Ca7Bi3N2 [I4/mmm] by r2SCAN+rVV10 -> orbital-resolved DOS at E_F for Ca 3d (eV⁻¹ per Ca atom) 0.10, orbital-resolved DOS at E_F for Bi 6s (eV⁻¹ per Bi atom) 0.003, orbital-resolved DOS at E_F for Bi 6p (eV⁻¹ per Bi atom) 0.58, orbital-resolved DOS at E_F for N 2p (eV⁻¹ per N atom) 0.35
RhSi₄As₄ [P1] by r2SCAN -> orbital-resolved DOS at E_F for Rh 4d (eV⁻¹ per Rh atom) 0.62, orbital-resolved DOS at E_F for Si 3p (eV⁻¹ per Si atom) 0.19, orbital-resolved DOS at E_F for As 4s (eV⁻¹ per As atom) 0.075, orbital-resolved DOS at E_F for As 4p (eV⁻¹ per As atom) 0.13
MnAg2Au9 [P4/mmm] by r2SCAN -> orbital-resolved DOS at E_F for Mn 3d (eV⁻¹ per Mn atom) 0.27, orbital-resolved DOS at E_F for Ag 4d (eV⁻¹ per Ag atom) 0.031, orbital-resolved DOS at E_F for Au 5d (eV⁻¹ per Au atom) 0.096
RhMg₂Ca [Pnma] by r2SCAN -> orbital-resolved DOS at E_F for Ca 3d (eV⁻¹ per Ca atom) 0.39, orbital-resolved DOS at E_F for Rh 4d (eV⁻¹ per Rh atom) 0.37
Ti6OS2 [C2/m] by r2SCAN -> orbital-resolved DOS at E_F for Ti 3d (eV⁻¹ per Ti atom) 0.61, orbital-resolved DOS at E_F for O 2p (eV⁻¹ per O atom) 0.039, orbital-resolved DOS at E_F for S 3p (eV⁻¹ per S atom) 0.039
AuCuCaSi₂ [I4̄m2] by r2SCAN -> orbital-resolved DOS at E_F for Ca 3d (eV⁻¹ per Ca atom) 0.23, orbital-resolved DOS at E_F for Cu 3d (eV⁻¹ per Cu atom) 0.11, orbital-resolved DOS at E_F for Au 5d (eV⁻¹ per Au atom) 0.10, orbital-resolved DOS at E_F for Si 3p (eV⁻¹ per Si atom) 0.32
BaSrMgAl [F-43m] by r2SCAN -> orbital-resolved DOS at E_F for Ba 5d (eV⁻¹ per Ba atom) 0.79, orbital-resolved DOS at E_F for Sr 4d (eV⁻¹ per Sr atom) 0.67, orbital-resolved DOS at E_F for Al 3p (eV⁻¹ per Al atom) 1.76
NbV2Al2 [C2/m] by r2SCAN -> orbital-resolved DOS at E_F for Nb 4d (eV⁻¹ per Nb atom) 0.44, orbital-resolved DOS at E_F for V 3d (eV⁻¹ per V atom) 0.70, orbital-resolved DOS at E_F for Al 3p (eV⁻¹ per Al atom) 0.12
TiNb3In2C2 [P3m1] by r2SCAN -> orbital-resolved DOS at E_F for Ti 3d (eV⁻¹ per Ti atom) 0.47, orbital-resolved DOS at E_F for Nb 4d (eV⁻¹ per Nb atom) 0.56, orbital-resolved DOS at E_F for In 5s (eV⁻¹ per In atom) 0.005, orbital-resolved DOS at E_F for In 5p (eV⁻¹ per In atom) 0.11, orbital-resolved DOS at E_F for C 2p (eV⁻¹ per C atom) 0.043
Ba3IrZn [P21/m] by r2SCAN+rVV10 -> orbital-resolved DOS at E_F for Ba 5d (eV⁻¹ per Ba atom) 0.78, orbital-resolved DOS at E_F for Ir 5d (eV⁻¹ per Ir atom) 0.24, orbital-resolved DOS at E_F for Zn 3d (eV⁻¹ per Zn atom) 0.006
ReAgCl₆ [R3̄] by r2SCAN -> orbital-resolved DOS at E_F for Ag 4d (eV⁻¹ per Ag atom) 0.25, orbital-resolved DOS at E_F for Re 5d (eV⁻¹ per Re atom) 1.61, orbital-resolved DOS at E_F for Cl 3p (eV⁻¹ per Cl atom) 0.30
Mo₄TiHf [F4̄3m] by r2SCAN -> orbital-resolved DOS at E_F for Hf 5d (eV⁻¹ per Hf atom) 0.38, orbital-resolved DOS at E_F for Ti 3d (eV⁻¹ per Ti atom) 0.59, orbital-resolved DOS at E_F for Mo 4d (eV⁻¹ per Mo atom) 0.40